GGA-PBEsol predicts that Hf5SiN8 (R-3m, No. 166) (remark: doubtful) has a mh* (harmonic average over directions) of 0.599 mₑ.

PBE+D3(BJ) gives a free-standing 2D crystal of ScAgP2S6 (P-31c, No. 163) (number of layers: 1) a mh* (harmonic average over directions) of 0.762 mₑ.

GGA-PBEsol predicts that CdMgAl4O8 (F-43m) (remark: doubtful) has a mh* (harmonic average over directions) of 1.064 mₑ.

GGA-PBEsol gives Al2Ga2PAs2Sb (P2, No. 3) a mh* (harmonic average over directions) of 0.141 mₑ, a G_Hill of 38.99 GPa, an E_VRH of 98.24 GPa, an ω_max(Γ) of the simulation cell of 388.7 cm⁻¹, a Hill-averaged Poisson ratio of 0.260 and an estimated Vickers hardness (empirical correlation) of 5.888 GPa.

GGA-PBE predicts that Ga3Al2As4P (Cm, No. 8) has a mh* (harmonic average over directions) of 0.145 mₑ and a Ga3Al2P5–Ga3Al2As5 mixing energy (Cm endmembers as reference) of 6.267 meV/atom.

r2SCAN+rVV10 gives Mo2S2SeTe (Pm, No. 6) a mh* (harmonic average over directions) of 0.967 mₑ.

r2SCAN+rVV10 predicts that Mg2SiGeO6 (R3, No. 146) (remark: doubtful) has a mh* (harmonic average over directions) of 2.277 mₑ.

r2SCAN meta-GGA predicts that a sheet of Janus SnSSe (P3m1) (1 layer) has a mh* (harmonic average over directions) of 0.376 mₑ.

DFT-LDA predicts that Ga2Al4SbPAs4 (C222, No. 21) has a mh* (harmonic average over directions) of 0.165 mₑ.

GGA-PBE gives Na2TaNbO6 (C2) a mh* (harmonic average over directions) of 2.485 mₑ.

GGA-PBE gives La3Y3Nb2O14 (Pm, No. 6) a mh* (harmonic average over directions) of 1.955 mₑ.

DFT-LDA gives a free-standing 2D crystal of InS (P63/mmc, No. 194) (3-layer slab) a mh* (harmonic average over directions) of 3.890 mₑ.

DFT-LDA predicts that MoSeTe (P63mc, No. 186) has a mh* (harmonic average over directions) of 1.129 mₑ.

DFT-LDA gives a sheet of Mo2S3Se (P2/m) (1 layer) (remark: doubtful) a mh* (harmonic average over directions) of 0.598 mₑ.

GGA-PBEsol gives Si3Sn2C (P321) a mh* (harmonic average over directions) of 0.385 mₑ, a G_Hill of 54.33 GPa, an E_VRH of 136.1 GPa, an ω_max(Γ) of the simulation cell of 750.8 cm⁻¹, a SiSn–SiC mixing energy (P-6m2 endmembers as reference) of 103.8 meV/atom and a Hill-averaged Poisson ratio of 0.253.

GGA-PBEsol predicts that SnSi3O8 (C2/m, No. 12) has a mh* (harmonic average over directions) of 1.309 mₑ.